Calculated properties

NaZn<sub>2</sub>Ge<sub>2</sub> [I4/mmm], -1% uniaxial strain along [001] by DFT (PBEsol) => density of states within about 0.2 eV of the Fermi level 0.194 states/eV per atom, energy relative to the unstrained cell 0.792 meV/atom, uniaxial stress, positive in tension -1.189 GPa
HgZn<sub>2</sub>PAs [P4mm] by LDA (VWN) => density of states within about 0.2 eV of the Fermi level 0.424 states/eV per atom
BaSrFeBiO<sub>6</sub> [F-43m] by rVV10+U (remark: not the ground state; doubtful) => density of states within about 0.2 eV of the Fermi level 0.216 states/eV per atom, spin polarisation near the Fermi level 27.34 %
marcasite iron ditelluride [Pnnm], -2% uniaxial strain along [010] by DFT (PBEsol) => density of states within about 0.2 eV of the Fermi level 0.109 states/eV per atom, energy relative to the unstrained cell 6.528 meV/atom, uniaxial stress, positive in tension -5.102 GPa
GeWO<sub>5</sub> [Pm], on the lattice of SnWO5 by DFT (PBEsol) (remark: doubtful) => density of states within about 0.2 eV of the Fermi level 0.086 states/eV per atom
AuAg<sub>4</sub> [R-3m] by DFT (PBE) => density of states within about 0.2 eV of the Fermi level 0.267 states/eV per atom
Ba2 O6 Ru1 Sn1 [Fm3̄m] by DFT (PBEsol) => density of states within about 0.2 eV of the Fermi level 0.474 states/eV per atom, spin polarisation near the Fermi level -86.44 %, largest spin moment on one atom 1.472 μB
CsCl-type CaHg [Pm-3m] by DFT (PBEsol) => density of states within about 0.2 eV of the Fermi level 0.560 states/eV per atom, mean Fermi velocity 7.956 10⁵ m/s, shear modulus (Hill average) 23.17 GPa, Young's modulus (Hill average) 58.73 GPa, elastic constant C11 61.35 GPa, elastic constant C12 32.40 GPa